formula & case & theory & remark & result \\
\hline
Mo(110) (clean surface) & reaction [C4H9S]* + AlCl3 → Cl* + [C4H9S]AlCl2 at a full inhibitor layer of butanethiol (bound by BuSH → C4H9S* + ½ H2; 5.9 per nm²), A = 1.54 nm², P = 10 Pa & transition-state theory on r2SCAN+rVV10 & not checked against measurements; from a constrained structure, not a true saddle; the products lie above the transition state; the top may be a constrained point on the way into the layer; with estimated vibrations & log10 of the net rate per site in s⁻¹, ignoring competing reactions (150 °C) -21.5; log10 of the net rate per site in s⁻¹, ignoring competing reactions (250 °C) -17.3; log10 of the net rate per site in s⁻¹, ignoring competing reactions (350 °C) -14.4 \\
clean (100)-oriented TiN surface & reaction C4H7O* + H2O → butanal + OH* at a full inhibitor layer of butanal (bound by butanal → C4H7O* + ½ H2; 5.6 per nm²), A = 1.78 nm², P = 10 Pa & transition-state theory on rev-vdW-DF2//r2SCAN+rVV10 & r2SCAN+rVV10 missed its lab check on layers' densities and losses & log10 of the reaction probability per collision (250 °C) -0.3 \\
bare Pt(111) & reaction C5H7O2* + H2O → Hacac + OH* at a full inhibitor layer of acetylacetone (enol) (bound by Hacac → C5H7O2* + ½ H2; 2.4 per nm²), 1.67 nm² cell, gas at 10 Pa & transition-state theory on rev-vdW-DF2//r2SCAN+rVV10 & r2SCAN+rVV10 missed its lab check on layers' densities and losses; a higher saddle may lie on the way; other bonds change too & log10 of the reverse rate constant in s⁻¹ (250 °C) 5.7 \\
amorphous SiO2 with 4.1 OH per nm², carrying the product of O-H* + MoCp2H2 → O-MoH(C5H5)2* + H2 & reaction MoH(C5H5)2* + H2 → MoH2(C5H5)2* + H* (with that H on an atom that held the fragment, and then MoC10H12 leaves to the gas), 1.45 nm² cell, gas at 10 Pa & transition-state theory on rev-vdW-DF2//r2SCAN+rVV10 & not checked against measurements; an approximate top, which may be no true saddle; one patch of a glass that a learned potential made; the precursor's own reaction is doubtful; the slab has a lower form & Arrhenius activation energy of the reaction from the adsorbed state (250 °C) 1.21 eV; log10 of the rate constant of the reaction from the adsorbed state in s⁻¹ (250 °C) 0.0; log10 of the reverse rate constant in s⁻¹ (250 °C) 2.1; log10 of the reaction probability per collision (250 °C) -12.7 \\
β-Si3N4(0001) with 6.0 OH and 6.0 NH per nm², carrying the product of O-H* + RuCp2 → O-Ru(C5H5)* + CpH & reaction Ru(C5H5)* + H2 → RuH(C5H5)* + H* (with that H on an atom that held the fragment), A = 1.50 nm², P = 10 Pa & transition-state theory on HSE06-D3(BJ)//r2SCAN+rVV10 & not checked against measurements; a higher saddle may lie on the way; an unconfirmed saddle; from a constrained structure, not a true saddle; the slab has a lower form & Arrhenius activation energy of the reaction from the adsorbed state (250 °C) 0.97 eV; log10 of the rate constant of the reaction from the adsorbed state in s⁻¹ (250 °C) 3.3; log10 of the reverse rate constant in s⁻¹ (250 °C) 8.1; log10 of the forward rate per site in s⁻¹, ignoring the reverse reaction (250 °C) -1.5 \\
bare Ru(0001) & reaction C4H11OSi* + H2 → SiMe3(OMe) + H* at a full inhibitor layer of methoxytrimethylsilane (bound by SiMe3(OMe) → SiC4H11O* + ½ H2; 2.5 per nm²), 1.57 nm² cell, gas at 10 Pa & transition-state theory on rev-vdW-DF2//r2SCAN+rVV10 & r2SCAN+rVV10 missed its lab check on layers' densities and losses; some of the layer's molecules broke further as it was packed & Arrhenius activation energy of desorption of the gaseous product (250 °C) 0.56 eV; log10 of the rate constant of desorption of the gaseous product in s⁻¹ (250 °C) 12.6 \\
adsorbate-free amorphous HfO2 & reaction Ru(EtCp)2 → Ru(EtCp)* + EtCp* (Ru(EtCp)2 = bis(ethylcyclopentadienyl)ruthenium), supercell area of 1.19 nm² & r2SCAN+rVV10 & not checked against measurements; one patch of a glass that a learned potential made & reaction energy (from the separated reactants to the adsorbed products, with the surface annealed) -0.91 eV \\
bare W(110) & reaction MoO2Cl2 → MoOCl2* + O* at a full inhibitor layer of ethanol (bound by EtOH → C2H5O* + ½ H2; 6.7 per nm²), less one molecule per cell,, 1.48 nm² cell, gas at 10 Pa & transition-state theory on r2SCAN+rVV10 & not checked against measurements; from a constrained structure, not a true saddle; the reference layer relaxed to a lower form; the top may be a constrained point on the way into the layer; the top of the way in, as none of the reaction's own was located; with estimated vibrations & log10 of the reaction probability per collision (400 °C) 0.0 \\
Cu(111) (clean surface) & reaction HfCl4 → HfCl3* + Cl* at a full inhibitor layer of thiophene (bound by thiophene → C4H3S* + ½ H2; 4.7 per nm²), supercell area of 1.48 nm² & r2SCAN+rVV10 & the inhibitors move aside, over an unknown barrier & reacting Hf-Cl distance at the transition state 3.69 Å; reacting Cl-Cu distance at the transition state 2.22 Å \\
model of the native oxide film on cobalt, wurtzite CoO(0001) with bridging OH at a surface density of 5.7 nm⁻² & reaction MoO2Cl2 → MoO2Cl* + Cl* at a full inhibitor layer of acetylacetone (enol) (bound by Hacac + OH* → C5H7O2* + H2O; 2.8 per nm²), supercell area of 1.40 nm² & rev-vdW-DF2//r2SCAN+rVV10 & not checked against measurements; this method nearly closes the oxide's gap & reaction energy (from the separated reactants to the adsorbed products) -1.93 eV \\
amorphous Al2O3 surface bearing 7.2 OH groups per nm² & reaction O-[C3H9Si]* + WF6 → O-WF5* + [C3H9Si]F at a full inhibitor layer of (dimethylamino)trimethylsilane (bound by SiMe3(NMe2) + H* → SiC3H9* + C2H7N; 2.7 per nm²), supercell area of 1.11 nm² & r2SCAN+rVV10 & one patch of a glass that a learned potential made; the slab has a lower form & reacting Si-F distance at the transition state 1.84 Å; reacting W-O distance at the transition state 1.91 Å; reacting Si-O distance at the transition state 2.07 Å; reacting W-F distance at the transition state 2.12 Å \\
Si(100)-(2×1) surface with one OH and one H per dimer and all OH groups aligned on one side of the row & reaction Si-H* + MoCl5 → Si-MoCl4* + HCl, supercell area of 1.18 nm² & r2SCAN+rVV10 & this method missed its lab check on barriers; a lower path may exist & transition-state energy (relative to the separated reactants) -0.26 eV \\